First-principles data

r²SCAN run on near-interface Si dangling bond with three O neighbours in SiO2/Si(001) (model 2), 2.6 Å into the amorphous SiO2 from interface 1, total charge +1, reaction: Si-H → bare Si + H on a nearby anion (remark: one path at one site in one model; the same calculation in HSE06 missed its lab check) finished: saddle-point energy relative to the isolated neutral passivated site and a hole at the top of the Si valence band = 3.70 eV